Computed values

Q: What does r2SCAN meta-GGA give for Y3RhIn5 (P-62m)?
A: The optical reflectivity R at 450 nm is 51 %, the optical reflectivity R at 550 nm is 49 %, the optical reflectivity R at 633 nm is 55 % and the optical reflectivity R at 650 nm is 53 %.

Q: What does r2SCAN meta-GGA give for Y2ScAg (Imm2, #44)?
A: The optical reflectivity R at 450 nm is 49 %, the optical reflectivity R at 550 nm is 53 %, the optical reflectivity R at 633 nm is 47 % and the optical reflectivity R at 650 nm is 47 %.

Task: estimate the r2SCAN meta-GGA result for LaPd12 (I4/mmm, #139).
Answer: optical reflectivity R at 450 nm 55 %, optical reflectivity R at 550 nm 59 %, optical reflectivity R at 633 nm 60 % and optical reflectivity R at 650 nm 61 %

Task: estimate the r2SCAN meta-GGA result for Hf2RhZn (P4/mmm, #123).
Answer: optical reflectivity R at 450 nm 49 %, optical reflectivity R at 550 nm 55 %, optical reflectivity R at 633 nm 53 % and optical reflectivity R at 650 nm 53 %

Q: What does r2SCAN meta-GGA give for Pd12Al3Bi (P4/mmm, #123)?
A: The optical reflectivity R at 450 nm is 63 %, the optical reflectivity R at 550 nm is 62 %, the optical reflectivity R at 633 nm is 64 % and the optical reflectivity R at 650 nm is 64 %.

Task: estimate the r2SCAN meta-GGA result for Zr3N2 (Immm, #71).
Answer: optical reflectivity R at 450 nm 53 %, optical reflectivity R at 550 nm 56 %, optical reflectivity R at 633 nm 58 % and optical reflectivity R at 650 nm 57 %

Q: What does r2SCAN+rVV10 give for InTe (P6_3/mmc, #194)?
A: The optical reflectivity R at 450 nm is 47 %, the optical reflectivity R at 550 nm is 45 %, the optical reflectivity R at 633 nm is 35 % and the optical reflectivity R at 650 nm is 34 %.

Q: What does r2SCAN meta-GGA give for Hf2AlGe3 (Amm2, #38)?
A: The optical reflectivity R at 450 nm is 52 %, the optical reflectivity R at 550 nm is 53 %, the optical reflectivity R at 633 nm is 50 % and the optical reflectivity R at 650 nm is 50 %.

Q: What does r2SCAN meta-GGA give for YCuZn (C2/m, #12)?
A: The optical reflectivity R at 450 nm is 44 %, the optical reflectivity R at 550 nm is 56 %, the optical reflectivity R at 633 nm is 64 % and the optical reflectivity R at 650 nm is 65 %.

Q: What does r2SCAN meta-GGA give for Mo2AlSi3 (P4mm)?
A: The optical reflectivity R at 450 nm is 46 %, the optical reflectivity R at 550 nm is 42 %, the optical reflectivity R at 633 nm is 40 % and the optical reflectivity R at 650 nm is 40 %.

Task: estimate the r2SCAN meta-GGA result for Pd2AuSb (Fm-3m, #225).
Answer: optical reflectivity R at 450 nm 56 %, optical reflectivity R at 550 nm 55 %, optical reflectivity R at 633 nm 49 % and optical reflectivity R at 650 nm 49 %

Q: What does r2SCAN meta-GGA give for AgAu5Zn6 (Immm)?
A: The optical reflectivity R at 450 nm is 65 %, the optical reflectivity R at 550 nm is 66 %, the optical reflectivity R at 633 nm is 73 % and the optical reflectivity R at 650 nm is 75 %.